First-principles data

Calculations on a Cl atom (in Cl4Si2; bonded to Si; one of 4 alike) of reacted Si2Cl6 (split into Cl4Si2 (on O) and 2 × Cl (on Hf)) on bare monoclinic HfO2(001) (coverage 0.95 per nm²) with r2SCAN ΔSCF on r2SCAN+rVV10 geometries (remark: not checked against measurements; the surface is metastable, as it has a lower form; other products may be lower) yield a Cl 2p3/2 binding energy minus that of Cl bonded to Si in gaseous Si₂Cl₆ of -1.87 eV, an initial-state contribution to the Cl 2p3/2 core-level shift relative to Cl bonded to Si in gas-phase Si₂Cl₆ of -1.03 eV and a final-state component ΔE_final of the Cl 2p3/2 shift from Cl bonded to Si in Si₂Cl₆ gas of -0.84 eV.